1. Re5W3Zr4 (21-31) (R-3m): r²SCAN specific surface energy 3.1 J/m^2
2. Rh2Hf7B11 (Cmcm): r²SCAN enthalpy of formation -1.0 eV per atom
3. CsCl-type RhLu: r²SCAN volumetric mass density 12.46 g/cc, decomposition energy ΔE_d (compound minus competing phases) -164 meV/atom, atomization energy per atom 5.90 eV per atom, density of states at the Fermi level 0.32 per eV per atom
4. CuBiS (Pnma): r²SCAN calculated bandgap energy 0.0 eV
5. BiLaSr4Se4 (I4/m): HSE06 calculated bandgap energy 1.2 eV
6. zircon-type gadolinium orthoarsenate: r²SCAN K_0 135 GPa
7. Cu6As2Se (P4/nmm): r²SCAN magnetic moment 0.0 μ_B/atom
8. MgLi5NaTe4 (C2/c): optB86b-vdW enthalpy of formation -1.0 eV per atom
9. MoTa35N18 (3 1 0) (Cm): r²SCAN specific surface energy 3.0 J/m^2
10. Au4BaRb2 (R-3m): r²SCAN volumetric mass density 6.69 g/cc, decomposition energy ΔE_d (compound minus competing phases) 18 meV/atom, atomization energy per atom 2.98 eV per atom, density of states at the Fermi level 0.33 per eV per atom
11. Sc2Te2Se (R-3m): r²SCAN r2SCAN-calculated ε_inf 11.03
12. Mn (I-43m): r²SCAN magnetic moment 0.4 μ_B/atom
13. Lu2Sn2S5 (P-3m1): HSE06+D3 calculated bandgap energy 0.9 eV
14. SbOF3 (P21/m): r2SCAN+rVV10 magnetic moment 0.0 μ_B/atom
15. Na6Ca4O26S6 (P1): r²SCAN self-trapping energy E_ST of a hole 1.71 eV, STH level depth 3.38 eV
16. Mo2ZnO4 (Fd-3m): r2SCAN+U cell volume per atom 12 Å³/atom
17. VBaKO4 (Pnma): PBE0 calculated minimum direct energy gap 6.55 eV, volumetric mass density 4.03 g/cc
18. LuCoSi (P4/nmm): r²SCAN maximum magnetic moment on an individual atom 0.49 μ_B, μ_0M 0.00 T, Fermi-level spin polarization magnitude 0.00 %, energy change from FM to the most stable non-FM ordering -6 meV per magnetic atom
19. Cs2Be17NiHf18SnTe17 (C2): r2SCAN+rVV10 cell volume per atom 25 Å³/atom
20. Re2B3 (P-6m2): r²SCAN enthalpy of formation -0.4 eV per atom
21. Nb2Mn2FeSi (Cmcm): r²SCAN mean E_vac for a set of vacancies 2.82 eV
22. TcSn15Zr7SbO48 (P1): r²SCAN volumetric mass density 6.43 g/cc, atomization energy per atom 5.52 eV per atom
23. AlNaGe (P4/nmm): r²SCAN K_0 42 GPa
24. GaInCuAgS4 (1 0 2) (I-4): r2SCAN+rVV10 specific surface energy 0.7 J/m^2